Simulation summary

| compound | space group | case | theory | remark | result |
|---|---|---|---|---|---|
| amorphous Ga-Zn oxide (Ga:Zn = 5:1) | - | Ga atom (bonded to 4 O; 3.43 Å from the defect) at interstitial H (charge -1; as a hydroxyl; nearest metals Ga at 2.5 Å, Zn at 2.5 Å, Ga at 2.6 Å, Ga at 2.7 Å and Ga at 2.9 Å) | HSE06 on r2SCAN geometries | such values missed their lab check; a learned potential made the glass; metals trap two of the electrons | C_Q(⁷¹Ga) -9.0 MHz |
| indium gallium oxide (amorphous, 1 In per 2 Ga) | - | In atom (bonded to 6 O at 2.10 to 2.36 Å), defect-free, quenched sample 6 | r2SCAN with semicore states | such values missed their lab check, which had only other elements; a learned potential made the glass | quadrupole coupling constant C_Q of ¹¹⁵In 302 MHz |
| MoP | P-6m2 | Si migration by the vacancy mechanism, on P's site, paired with a vacancy of P, rich limits set by the pure elements or spontaneous vacancies, ignoring other compounds | r2SCAN | this method missed its lab check; diffusion in real samples may be far faster | E$_{a}$ for diffusion, equilibrium c$_{v}$, Mo-rich 3.77 eV; E$_{a}$ for diffusion, equilibrium c$_{v}$, P-rich 5.19 eV |
| α-cristobalite SiO2(101) with 4.9 single silanols per nm² | - | reaction O-Cu(hfac)* + H2 → O-CuH* + Hhfac (co-reactant's ligand exchange; following O-H* + Cu(hfac)2 → O-Cu(hfac)* + Hhfac; the grafted Cu is bonded to one O of the surface), 1.63 nm² cell | transition-state theory on r2SCAN+rVV10 | this method missed its lab check on barriers; the products lie above the transition state | log10 of the rate constant in s⁻¹ from the adsorbed state at 300 °C 1.7 |
| OH-terminated monoclinic ZrO$_{2}$($\bar{1}$11) (4.5 bridging OH nm⁻²) | - | band of the symmetric Mo-O stretch of O bonded to Mo and Zr (one mode per cell) at the reacting site after the step O-H* + MoO2Cl2 → O-MoO2Cl* + HCl, 1.3 nm² cell | PBEsol | not checked against measurements; the product may have lower forms | infrared intensity per cell for polarization perpendicular to the surface 46 km/mol |
| the reaction Rh(acac)(CO)2* → Rh(CH3C(O)CHC(CH2)O)(CO)2* + H* on Rh(211) precovered with 4.5 Si per nm² | - | 1.78 nm² cell, acac: acetylacetonate | optB88-vdW//rev-vdW-DF2 | the same calculation in rev-vdW-DF2 missed its lab check on clean surfaces' barriers | activation energy (E$_{a}$) relative to the adsorbed reactant state 0.71 eV; transition-state energy referenced to the vapour-phase reactant -2.73 eV; E$_{TS}$(covered) − E$_{TS}$(clean), both relative to the gas phase 0.67 eV |
| indium zinc oxide (amorphous, 2 In per 1 Zn) | - | O atom (bonded to 4 In; 2.70 Å from the defect) at an O vacancy holding one H (charge +1; as H on metal; the missing O was bonded to 3 In; nearest metals In at 2.0 Å, In at 2.3 Å, In at 3.4 Å, In at 3.6 Å and In at 3.8 Å) | r2SCAN | not checked against measurements; a learned potential made the glass; without the cell's charged background, about 0.2 eV higher per unit of positive charge; with the core hole its sign may differ | initial-state O 1s core-level shift (CLS) from the mean O binding energy in the defect-free film 0.27 eV; ΔE$_{B}$(O 1s, initial state) with respect to the same site in the defect-free cell 0.11 eV |
| gaseous MnH | - | name: manganese monohydride | PBE0-D3(BJ)//ωB97X-D3(BJ) | a ground state's spin is unsure | adiabatic electron affinity EA_ad 0.69 eV |
| clean (111) surface of aluminum | - | surface Al atom (bonded to 8 Al, and to C of the adsorbate; level with the adsorbate-free surface's top heavy atom; one of 2 alike) beside the adsorbed product of the step Co(C5H5)(CO)* → Co(C5H5)* + CO* (earlier: CoCp(CO)2 dissociates at its bond to CO), coverage 0.91 per nm² | r2SCAN on r2SCAN+rVV10 geometries | the product may have lower forms | ground-state q$_{Bader}$(Al) 0.55 e; final-state Bader charge of Al, including the core-hole charge -0.91 e; difference between the highest and lowest initial-state Al 2p3/2 shifts of like atoms 0.31 eV |
| enol Hhfac adsorbed on bare Pt(111) | - | coverage 0.94 per nm², intact | vdW-DF2 | the same calculation in r2SCAN+rVV10 missed its lab check | adsorbate binding energy E$_{b}$ (more negative = stronger binding) -0.28 eV |
| diamond cubic Si | - | Se–Se defect pair ($\mathrm{Se_{Si}}$–$\mathrm{Se_{Si}}$), in its lowest form at each charge | r2SCAN | - | (0/+1) defect level above the top of the valence band 0.66 eV; pressure derivative of the (+1/0) level position above the valence-band maximum -11 meV/GPa; pressure derivative of the (+1/0) level depth below the conduction-band minimum -7 meV/GPa |
| the reaction Ru(CH2CHCHCH2)(PhEt)* → Ru(CH2CHCHCH)(PhEt)* + H* on Ru(0001) precovered with 3.8 NH per nm² | - | 1.59 nm² cell, PhEt: ethylbenzene | optB88-vdW//rev-vdW-DF2 | the same calculation in rev-vdW-DF2 missed its lab check on clean surfaces' barriers | transition-state energy referenced to the vapour-phase reactant -1.61 eV |
| BN | F$\bar{4}$3m | Pt dopant on a B site ($\mathrm{Pt_{B}}$) | DD-RSH-CAM | - | Pt–N nearest-neighbour bond length for charge -3 1.95 Å; Δr(Pt) from the lattice site, q = -3 0.02 Å |
| amorphous InGaZnO_x (In/Ga/Zn molar ratio 2/3/1) | - | Zn atom (bonded to 4 O; to 5 O without the defect; 3.74 Å from the defect) at interstitial H (charge -1; as a hydroxyl; nearest metals In at 2.6 Å, Ga at 2.8 Å, In at 2.9 Å, Ga at 3.0 Å and In at 3.1 Å) | HSE06 on r2SCAN geometries | such values missed their lab check; a learned potential made the glass; metals trap two of the electrons, and in HSE06 such forms are almost never as stable as charge +1; includes a lasting rearrangement of the glass | ⁶⁷Zn quadrupole coupling C_Q (eQV_zz/h) 35.9 MHz |
| the reaction Ir(acac)3* → Ir(CH3C(O)CC(CH3)O)(acac)2* + H* on Ir(211) precovered with 5.5 O per nm² | - | 1.82 nm² cell, acac: acetylacetonate | rev-vdW-DF2 | this method missed its lab check on clean surfaces' barriers; the layer rearranges into a higher form than its reference, and a lower one may exist; the search may have missed a lower arrangement of the layer; any barrier to entering the layer is left out | transition-state energy referenced to the vapour-phase reactant -0.89 eV |
| bare hexagonal La2O3(0001) | - | band of the antisymmetric C-H stretch of CH3 bonded to Si (the higher in wavenumber of 2 such; one mode per cell) at the reacting site after the step SiMe3(NMe2) → SiMe3* + NMe2*, 1.2 nm² cell | r2SCAN+rVV10 | such values missed their lab check in r2SCAN+rVV10; the product may have lower forms | harmonic vibrational frequency 3123 cm⁻¹; Morse estimate of the anharmonic vibrational wave number 2999 cm⁻¹; harmonic frequency with H replaced by D 2306 cm⁻¹ |